Calculated properties

Sn5Te6 (space group C2/m); PBEsol; θ_D from the mean sound velocity: 161.7 K
Sc3Pt2, (10-10)-cut slab, approximately 12 Å thick, with Ag on the outermost Pt sites; HSE12s; calculated bandgap energy: 0.00 eV
Ta3Mo (space group I4/mmm), (100) surface, 6.9 Å film; r2SCAN; work function: 4.80 eV
BaSr2Sc2O6 (space group I4/mmm), Mg-on-Sr substitution, sublattice concentration 1/6; r2SCAN (remark: doubtful: the cell's symmetry or starting geometry may have kept it from a lower structure); substitutional energy: 2.07 eV
Cs2Mn3Se4 (space group Ibam); LDA (remark: not the ground state); calculated largest gap near E_F: 0.525 eV; calculated HOMO-LUMO gap: 0.525 eV
Cr2GaC (space group R-3m), (11-20) surface, 8.5 Å film; PBEsol; net magnetic moment μ: 0.57 μ_B/atom
Rh3Zn2Sb (11-20) (space group P-3m1), slab thickness = 4.3 Å; PBEsol; γ_surf: 1.52 J m-2
Ga4PAs3 (space group P3m1), neutral As vacancy (site 1 of 6), periodic cell with 48 atoms; r2SCAN+D3(BJ)-ATM (remark: doubtful: the moment doesn't fit the electron count, so bands are partly filled on this k-mesh); calculated HOMO-LUMO gap: 0.000 eV
ZrNbIr10 (space group C2/m); BLYP; E_form: -0.44 eV per atom
Sc4STe5 (space group C2/m); r2SCAN; density of states within about 0.2 eV of the Fermi energy: 0.167 states/eV per atom
LaRh2B2N (space group I4/mmm), O substituting for N, 1 in 5; MS-PBEl; density of states within about 0.4 eV of the Fermi energy: 0.179 states/eV per atom
ZrCoNiSn (space group F-43m), Ir-on-Co substitution, sublattice concentration 1/8; SevenNet-l3i5 (machine-learned potential); substitutional energy: -0.19 eV
LaNi2Si2 (space group P4/nmm), (100) surface, 8.1 Å film; PBEsol; work function: 3.86 eV
Tl2Cu2ZrS4 (space group C2/m), neutral S vacancy (3-fold site), periodic cell with 27 atoms; r2SCAN; maximum host-atom displacement: 0.518 angstrom
Ti2Ru3Ni2Al3 (110) (space group P4mm), slab thickness = 4.3 Å; HSE06; density of states within about 0.2 eV of the Fermi energy: 0.481 states/eV per atom
Y4S3O4 (space group Amm2), N substituting for O (site 2 of 3), 1 in 12; SevenNet-0 (machine-learned potential); substitutional energy: 4.89 eV